Calculated properties

When Li<sub>6</sub>SrCa<sub>6</sub> (space group #71) is calculated with DFT (r2SCAN), the product of λ and the phonons' mean square energy in r2SCAN is 67 meV² and the logarithmic mean energy of the phonons that couple in r2SCAN is 12.9 meV.

When LiTb<sub>3</sub>Ir<sub>2</sub> (space group #164) is calculated with DFT (r2SCAN), the product of λ and the phonons' mean square energy in r2SCAN is 78 meV² and the logarithmic mean energy of the phonons that couple in r2SCAN is 11.7 meV.